Simulation summary

Formula & Space group & Functional & Result \\
\hline
Pd4 Sn1 Zr1 & Cmmm & r2SCAN & 450 nm reflectance 44 %; 550 nm reflectance 48 %; 633 nm reflectance 46 %; 650 nm reflectance 45 % \\
Ga1 O6 Ru1 Sr2 & Fm$\bar{3}$m & r2SCAN & O 2p PDOS per atom integrated over occupied states 5.1; normalized first moment of the occupied O 2p projected density of states about the VBM -3.01 eV \\